{"compound": "interstitial B at the Σ3 (111)[1-10] symmetric tilt grain boundary in fluorite NiSi2", "system": "one solute atom per 0.88 nm²", "method": "r2SCAN meta-GGA", "remark": "not checked against measurements", "Rice-Wang change in the work of separation per solute atom (negative if embrittling) (solute at its most stable site on either fracture surface) [eV]": 1.21, "change in the work of separation per area (solute at its most stable site on either fracture surface) [J/m²]": 0.22, "free-surface segregation energy from an interstitial site in bulk NiSi2 (negative if bound) (solute at its most stable site on either fracture surface) [eV]": -2.28}
{"compound": "gaseous IrCp(CO)", "system": "name: carbonyl(cyclopentadienyl)iridium", "method": "ωB97M-V//ωB97X-D3(BJ)", "remark": "a ground state's spin is unsure", "ground-state spin multiplicity": 3}
{"compound": "amorphous SiO2 with a methylated surface, used as a model of SiOCH, having 2.8 Si-CH3 and 1.4 OH per square nanometer", "system": "reaction O-H* + AlHMe2 → O-AlHMe* + CH4 (AlHMe2 = hydridodimethylaluminium), 1.45 nm² cell", "method": "ωB97M-V//r2SCAN+rVV10", "remark": "r2SCAN+rVV10 missed its lab check on barriers; one patch of a glass that a learned potential made; the slab may have a lower form", "activation barrier (from the adsorbed state) [eV]": 0.65, "transition-state energy (relative to the separated reactants) [eV]": -0.45}
{"compound": "a-Si2N2O (NH2: 1.7 nm⁻², OH: 3.4 nm⁻², NH: 3.4 nm⁻²)", "system": "reaction O-H* + MoOCl4 → O-MoCl4(OH)*, 1.18 nm² cell", "method": "rev-vdW-DF2//r2SCAN+rVV10", "remark": "not checked against measurements; its edge-sharing tetrahedra may be unusually reactive; one patch of a glass that a learned potential made; the product is barely a minimum; the slab has a lower form", "reaction energy (from the separated reactants to the adsorbed products) [eV]": -0.35}
{"compound": "amorphous sp²-BN", "system": "one NH3 molecule", "method": "rev-vdW-DF2 on r2SCAN+rVV10 geometries", "remark": "not checked against measurements; the glass is a bond-switching model; for the intact gas, which may also react with the glass; in some cells counted from a lower form of the glass", "solution energy at the lowest site (from the free gas, negative if bound, median over 5 cells) [eV]": -1.64}
{"compound": "Mg2Ir5ZnB2", "space_group": "P4/mbm, no. 127", "system": "r2SCAN structure", "method": "LAK + Boltzmann transport with a constant mean free path", "remark": "the same calculation in r2SCAN missed its lab check; a component's sign depends on the scattering that is assumed; so anisotropic that a polycrystal's value can lie far from the mean", "ordinary weak-field Hall coefficient at 295 K (negative if electron-like) (field along a) [×10⁻¹⁰ m³/C]": 2.38, "ordinary weak-field Hall coefficient at 295 K (negative if electron-like) (field along c) [×10⁻¹⁰ m³/C]": -2.59, "ordinary weak-field Hall coefficient at 295 K (negative if electron-like) (averaged over directions) [×10⁻¹⁰ m³/C]": 0.725}
{"compound": "Mg on Zn's site with added H near the interface of amorphous Al2O3 on amorphous InGaZn4O7", "system": "2.4 Å into the amorphous InGaZn4O7 from interface 1", "method": "HSE06 hybrid DFT", "remark": "one site in one model; not checked against measurements", "binding energy (positive if bound) relative to interstitial H 6.9 Å into the amorphous InGaZn4O7 (Fermi level at the VBM of amorphous InGaZn4O7) [eV]": -0.21, "binding energy (positive if bound) relative to interstitial H 6.9 Å into the amorphous InGaZn4O7 (Fermi level at mid-gap of amorphous InGaZn4O7) [eV]": -0.21, "binding energy (positive if bound) relative to interstitial H 6.9 Å into the amorphous InGaZn4O7 (Fermi level at the CBM of amorphous InGaZn4O7) [eV]": -0.21}
{"compound": "4H-SiC", "system": "Cl_C–V_C center, on the hexagonal site of C and the hexagonal site of C, net spin 1 μB at charge +2 and 0 μB at charge +1, in a metastable form at charge +2", "method": "DD-r2SCAN", "transition level above valence band (+2/+1) [eV]": 1.43, "transition level below conduction band (+2/+1) [eV]": 2.07}